Simulation summary

We ran GGA-PBE on rhombohedral CuNi2Co (R3m) and found that its N(E) within ~0.2 eV of E_F is 1.093 states/eV per atom, its average electron speed at the Fermi level is 2.829 10⁵ m/s, its spin polarisation near the Fermi level is -66.54 % and its highest spin moment of any atom is 1.668 μ_B.

We ran GGA-PBE on ZrTiN2 (P4/mmm) (+2.4% biaxial strain in the (001) plane, other dimensions held) and found that its N(E) within ~0.2 eV of E_F is 0.460 states/eV per atom, its average electron speed at the Fermi level is 6.749 10⁵ m/s, its energy relative to the unstrained structure is 22.28 meV per atom and its average of the two in-plane principal stresses (tension taken as positive) is 12.97 GPa.

We ran GGA-PBE on monoclinic Ni3Fe2Mn (P2/m) and found that its N(E) within ~0.2 eV of E_F is 0.769 states/eV per atom, its spin polarisation near the Fermi level is -27.65 % and its highest spin moment of any atom is 3.133 μ_B.

We ran r2SCAN+rVV10 on orthorhombic ordered Hf0.2Ti0.8N (Immm) (external pressure of 4 GPa) and found that its N(E) within ~0.2 eV of E_F is 0.397 states/eV per atom.

We ran vdW-DF on rhombohedral RuMgP2 (R3m) (remark: doubtful: the average over energy may be far from the value at the Fermi level itself, and can even change the other way) and found that its N(E) within ~0.2 eV of E_F is 0.916 states/eV per atom.

We ran GGA-PBE on monoclinic Ni3HfSi3Ge (Pm) and found that its N(E) within ~0.2 eV of E_F is 0.402 states/eV per atom.

We ran GGA-PBEsol on orthorhombic ordered Ta1.5Nb1.5Ga (Pmm2) and found that its N(E) within ~0.2 eV of E_F is 1.392 states/eV per atom.

We ran DFT-LDA on trigonal GeSn2C3 (P3m1) (external pressure of 4 GPa) and found that its N(E) within ~0.2 eV of E_F is 0.252 states/eV per atom.

When hexagonal MoNbN2 (P63/mmc) (fixed WMoN2 cell) is calculated with GGA-PBE, the N(E) within ~0.2 eV of E_F is 0.317 states/eV per atom.

When CoFe (Cmmm) (at 6 GPa) is calculated with r2SCAN meta-GGA, the N(E) within ~0.2 eV of E_F is 0.514 states/eV per atom, the average electron speed at the Fermi level is 5.640 10⁵ m/s, the spin polarisation near the Fermi level is -48.24 % and the highest spin moment of any atom is 2.742 μ_B. Experimentally, CoFe (Pm-3m) at ambient pressure has an ordered moment of 2.9 μB (for Fe).

When monoclinic ordered TiSi0.5Ge0.5 (C2/m) (biaxial ε_∥ = +1%, (001) plane) is calculated with GGA-PBE, the N(E) within ~0.2 eV of E_F is 0.595 states/eV per atom, the energy relative to the unstrained structure is 1.918 meV per atom and the average of the two in-plane principal stresses (tension taken as positive) is 1.961 GPa.

When RuRh (C2) (at 12 GPa) is calculated with GGA-PBEsol, the N(E) within ~0.2 eV of E_F is 0.891 states/eV per atom.

When trigonal NiCo2Si6 (P-3m1) is calculated with MS2, the N(E) within ~0.2 eV of E_F is 0.222 states/eV per atom.

We ran GGA-PBE on orthorhombic Zr3HfCN3 (Amm2) (uniaxial [001] strain of -3.6%) and found that its N(E) within ~0.2 eV of E_F is 0.268 states/eV per atom, its energy relative to the unstrained structure is 28.47 meV per atom and its tension-positive uniaxial stress is -21.95 GPa.

We ran LAK on orthorhombic TiHf2C3 (Immm) (fixed Hf2ZrC3 cell) and found that its N(E) within ~0.2 eV of E_F is 0.117 states/eV per atom.

We ran GGA-PBEsol on CrMoN2 (P-3m1) and found that its N(E) within ~0.2 eV of E_F is 0.654 states/eV per atom and its average electron speed at the Fermi level is 4.518 10⁵ m/s.

We ran SCAN on hexagonal PbMgCo4 (P-6m2) (external pressure of 10 GPa) and found that its N(E) within ~0.2 eV of E_F is 0.762 states/eV per atom, its spin polarisation near the Fermi level is -62.59 % and its highest spin moment of any atom is 1.881 μ_B.

We ran PW91 on tetragonal CuGaRbAs2 (P-4m2) (remark: doubtful) and found that its N(E) within ~0.2 eV of E_F is 0.202 states/eV per atom.

We ran r2SCAN meta-GGA on orthorhombic NbTiGe2 (Cmmm) (external pressure of 2.5 GPa) and found that its N(E) within ~0.2 eV of E_F is 0.476 states/eV per atom and its average electron speed at the Fermi level is 4.436 10⁵ m/s.

When cubic V3Ge (Pm-3n) (fixed V3Sn cell) is calculated with GGA-PBE, the N(E) within ~0.2 eV of E_F is 1.540 states/eV per atom.

We ran AM05 on trigonal Al2CuPd (P-3m1) (fixed AuCuAl2 cell) and found that its N(E) within ~0.2 eV of E_F is 0.472 states/eV per atom and its average electron speed at the Fermi level is 8.107 10⁵ m/s.

We ran GGA-PBE on tetragonal RhAl2 (P4/mmm) (under +4.5% shear between [100] and [001]) and found that its N(E) within ~0.2 eV of E_F is 0.420 states/eV per atom, its average electron speed at the Fermi level is 7.119 10⁵ m/s, its energy relative to the unstrained structure is 5.859 meV per atom and its τ_shear is 2.545 GPa.

When rhombohedral cobalt monogermanide (R-3m) (biaxial ε_∥ = -0.5%, (11-20) plane) is calculated with GGA-PBEsol, the N(E) within ~0.2 eV of E_F is 0.819 states/eV per atom, the average electron speed at the Fermi level is 3.474 10⁵ m/s, the spin polarisation near the Fermi level is -17.67 %, the highest spin moment of any atom is 0.219 μ_B, the energy relative to the unstrained structure is 0.618 meV per atom and the average of the two in-plane principal stresses (tension taken as positive) is -1.359 GPa.

When Ba2MnFeO6 (P4/mmm) is calculated with DFT-LDA, the N(E) within ~0.2 eV of E_F is 0.389 states/eV per atom, the spin polarisation near the Fermi level is 51.83 % and the highest spin moment of any atom is 2.982 μ_B.